Computed values

WMoO4 (tungsten molybdenum oxide) [Cm] was studied in r2SCAN+rVV10 (remark: doubtful), where its mean electron mass equals 0.64 electron masses. Within PBEsol, In2Al5GaAs8 (indium aluminum gallium arsenide) [Imm2] is found to have a mean electron mass of 0.09 electron masses. Within PBEsol, Zn2CdHgSe4 (zinc cadmium mercury selenide) [P-42m] is found to have a mean electron mass of 0.05 electron masses. Y3AlO6 (yttrium aluminum oxide) [R3] was studied in r2SCAN, where its mean electron mass equals 0.62 electron masses. S3SeSn2 [C2/m] was studied in LDA (remark: doubtful), where its mean electron mass equals 0.44 electron masses. Within PBE, Tl3NSeS2 [Cm] (remark: doubtful: the gap is so narrow that the bands may be inverted) is found to have a mean electron mass of 0.55 electron masses. Within PBEsol, Ga2LuAlO6 (gallium lutetium aluminum oxide) [R3] is found to have a mean electron mass of 0.32 electron masses. MoSSe [Cm] was studied in rev-vdW-DF2, where its mean electron mass equals 0.62 electron masses.